Simulation summary

According to binary-encounter-Bethe (BEB) theory on G0W0 levels//ωB97X-D3(BJ), gaseous ZrCpH3 (name: (cyclopentadienyl)trihydridozirconium) (remark: not checked against measurements) has an electron-impact ionization rate coefficient (Maxwellian electrons, kT = 2 eV) of 7.1e-16 m³/s, an electron-impact ionization rate coefficient (Maxwellian electrons, kT = 3 eV) of 5.3e-15 m³/s, an electron-impact ionization rate coefficient (Maxwellian electrons, kT = 5 eV) of 3.1e-14 m³/s and an electron-impact ionization rate coefficient (Maxwellian electrons, kT = 10 eV) of 1.4e-13 m³/s. At the transition-state theory on RPBE//r2SCAN+rVV10 level, the etch step (*Ge)(*GeF)GeF2 + HF(g) → (*Ge)GeF3 + *GeHF (HF breaking the Ge-Ge chain bond; once the site has reacted with 1 F2) on F-terminated Ge(110) (one F per surface Ge atom) (1.36 nm² slab model) (remark: r2SCAN+rVV10 missed its lab check on barriers) shows a log10 of the rate of crossing the barrier in s⁻¹ (from the gas at 1 Torr, per free site, 25 °C) of -19.8, a log10 of the rate of crossing the barrier in s⁻¹ (from the gas at 1 Torr, per free site, 250 °C) of -9.9 and a log10 of the rate of crossing the barrier in s⁻¹ (from the gas at 1 Torr, per free site, 600 °C) of -4.5. At the optB86b-vdW on r2SCAN geometries level, Ni on N's site in NbN in P-6m2 (rich limits set by the pure elements or spontaneous vacancies, ignoring other compounds) (remark: not checked against measurements) shows a solution energy (Nb-rich, Ni from bulk Ni) of 4.53 eV and a solution energy (N-rich, Ni from bulk Ni) of 7.20 eV. At the r2SCAN+rVV10 level, the reaction O-SnI3* + H2O → O-SnI2(OH)* + HI (co-reactant's ligand exchange; following O-H* + SnI4 → O-SnI3* + HI; the grafted Sn is bonded to one O and one OH of the surface) on hydroxylated bixbyite In2O3(111), with 3.4 bridging OH per nm² (1.78 nm² cell) shows a Bader charge of the reacting Sn atom at the transition state of 2.03 e, a Bader charge of the reacting I atom at the transition state of 0.03 e, a Bader charge of the reacting O atom at the transition state of -1.20 e and a Bader charge of the reacting H atom at the transition state of -0.01 e. According to DFT-PBEsol, amorphous W72Si18C10 (melt-quenched) (remark: a learned potential made the glass) has a shortest distance from C to the nearest C of 2.67 Å, a shortest distance from C to the nearest Si of 2.03 Å, a shortest distance from C to the nearest W of 2.00 Å, a shortest distance from Si to the nearest Si of 2.37 Å, a shortest distance from Si to the nearest W of 2.36 Å and a shortest distance from W to the nearest W of 2.47 Å. According to r2SCAN ΔSCF on r2SCAN+rVV10 geometries, a surface F atom (bonded to Zr of the adsorbate; accepting 3 H bonds from N; 0.4 Å above the adsorbate-free surface's top heavy atom) beside reacted Zr(NMe2)4 (split into C6H18FN3Zr (with F from the slab, with no bond to the surface) and C2H6N (on Si)) on β-Si3N4(0001):F,NH (6.0 and 6.0 nm⁻²) (surface concentration Γ = 0.67 nm⁻²) (remark: its lab check passed, but had no case like this; other products may be lower) has a core-level F 1s binding energy (from the vacuum level of the adsorbate-free surface, calibrated to one measured line) of 689.67 eV. At the DFT (r2SCAN) level, C(O)–La(Zr) in m-zirconium oxide (charge 0, at a 4-fold site of O, C1 symmetry, atom: the defect's C, with 1 O, 3 Zr and 1 La as neighbours) shows a single-atom (Einstein) wavenumber (stiffest axis, with all other atoms held) of 826 cm-1, a single-atom (Einstein) wavenumber (middle axis, with all other atoms held) of 766 cm-1 and a single-atom (Einstein) wavenumber (softest axis, with all other atoms held) of 430 cm-1. At the PBE0-D3(BJ)//ωB97X-D3(BJ) level, gaseous NiH(iPr-amd) (name: (N,N'-diisopropylacetamidinato)hydridonickel) (remark: not checked against measurements) shows a vertical ionization energy of 7.38 eV, a vertical electron affinity of 0.71 eV, an adiabatic electron affinity of 1.01 eV and an anion vertical detachment energy of 1.22 eV. According to RPBE//rev-vdW-DF2, adsorbed H2O2 on Ir(111) with preadsorbed Cl at 7.8 atoms/nm² (lateral cell area: 1.03 nm²) (remark: the same calculation in rev-vdW-DF2 missed its lab check on clean surfaces; the layer rearranges into a higher form than its reference, and a lower one may exist; the search may have missed a lower arrangement of the layer) has an adsorption energy (negative if bound) of 0.26 eV and a change in adsorption energy from the clean surface (positive if weaker) of 0.33 eV. According to binary-encounter-Bethe (BEB) theory on G0W0 levels//ωB97X-D3(BJ), gaseous HCOOH (name: formic acid) (remark: this method missed its lab check) has a peak total electron-impact ionization cross section of 5.42 Å². According to hybrid DFT (HSE06), F(O)–N(O) in sapphire (aluminium oxide) (charge -1, spin 1/2, about C1 symmetry, nucleus: Al with 5 O at 1.87 to 2.11 Å, with the most spin) (remark: this charge is never the stable one; the isotropic part lacks core polarization) has a principal ²⁷Al hyperfine value (smallest in size) of 1586 MHz, a principal ²⁷Al hyperfine value (middle in size) of 1588 MHz and a principal ²⁷Al hyperfine value (largest in size) of 1690 MHz. According to rev-vdW-DF2, the surface reaction N2O_ads → NO_ads + N_ads on Mo(110) with 1.7 × 10¹⁴ cm⁻² of preadsorbed C6H6 (lateral cell area: 1.75 nm²) (remark: not checked against measurements; an adsorbed state may be short-lived; it may split as it lands) has a reaction energy (each species adsorbed separately) of -2.16 eV. According to rev-vdW-DF2, the reaction PtCl2(CO)2* + Si* → PtCl(CO)2* + SiCl* on Si-terminated PtSi(011) (axes b < a < c) precovered with 15.8 Si per nm² (1.58 nm² cell) (remark: the surface itself rearranges; the search may have missed a lower arrangement of the layer; a lower path, on which other bonds change too, may exist; the barrier may be too low, as DFT didn't follow the whole path; DFT didn't follow the whole path; further bonds break past the saddle) has a Pt-Cl distance in the transition state (breaking bond) of 2.60 Å, a Cl-Si distance in the transition state (forming bond) of 2.29 Å, a magnitude of the transition state's imaginary frequency (rigid slab) of 92 cm-1, a net Bader charge on the adsorbate in the transition state of -1.94 e and a zero-point correction to the forward barrier of -0.04 eV. According to r2SCAN+rVV10, the reaction TaCl5 → TaCl4* + Cl* (dissociative adsorption) on bare monoclinic HfO2(-111) (1.31 nm² cell) has a zero-point correction to the activation barrier (from the adsorbed state) of 0.00 eV, a zero-point correction to the transition-state energy (relative to the separated reactants) of 0.03 eV, a zero-point correction to the adsorption energy before reaction of 0.03 eV and a zero-point correction to the reaction energy (from the separated reactants to the product) of 0.03 eV. According to DFT (r2SCAN), Ag3Sn in Pmmn (D0a structure, axes b < c < a, in tension along [100], other stresses relaxed) has a lowest phonon frequency (over a small supercell's wavevectors without the translations, negative if imaginary, at 8.8% tensile strain) of 0.98 THz. According to a mean-field microkinetic model on optB88-vdW//rev-vdW-DF2 (worse than guessing on published processes), thermal ALD of MoSi2 on Si-terminated hexagonal MoSi2(10-11) from MoCl4, then Si2Cl6, then H2 (doses: 10 Pa for 2 s then 100 Pa for 10 s then 100 Pa for 10 s, with 5 s purges) (remark: this model missed its lab check; some by-products' volatility is assumed; saturation is unsure, as dense layers rebuild the surface; self-limited growth, off the film's composition) has a net Mo growth per cycle (300 °C) of 0.80 atoms/nm², a net Si growth per cycle (300 °C) of 0.014 atoms/nm², a net Mo growth per cycle (400 °C) of 1.5 atoms/nm² and a net Si growth per cycle (400 °C) of 0.10 atoms/nm².